Calculated properties

crystal	system	theory	remark	position of the Γ conduction-band minimum relative to E_c before doping [eV]	dopant-induced change in the offset of the zone-center conduction valley from the band edge [eV]	energy of the conduction valley at 0.94 of the way from Γ to M relative to the band edge in the undoped host [eV]	change on doping of the conduction-band valley energy at 0.94 from Γ to M relative to E_C [eV]
GaAlAs2 (P-4m2) doped with oxygen to 3.4×10²⁰ cm⁻³ (1.56% of the arsenic sites)	ordered alloy, periodic array of neutral dopants, at the undoped r2SCAN lattice, site symmetry mm2, no spin-orbit coupling	TASK on r²SCAN geometries	not checked against measurements; another form is close in energy, and other methods may prefer it	0.161	-0.080	0.354	0.021
GaAlAs2 (P-4m2) with Si on 3.12% of the As sites (6.8×10²⁰ cm⁻³)	ordered alloy, periodic array of neutral dopants, at the undoped r2SCAN lattice, no spin-orbit coupling	HSE06 on r²SCAN geometries	not checked against measurements	0.051	0.021	0.254	-0.013
GaAlAs2 (P-4m2) with Cd on 12.5% of the Ga sites (1.4×10²¹ cm⁻³)	ordered alloy, periodic array of neutral dopants, at the undoped r2SCAN lattice, no spin-orbit coupling	HSE06 on r²SCAN geometries	not checked against measurements	0.049	0.012	0.254	-0.076
GaAlAs2 (P-4m2) containing 1.4×10²¹ Be atoms/cm³ in place of 12.5% of the Ga atoms	ordered alloy, periodic array of neutral dopants, at the undoped r2SCAN lattice, no spin-orbit coupling	LAK on r²SCAN geometries	not checked against measurements	0.142	-0.016	0.247	-0.038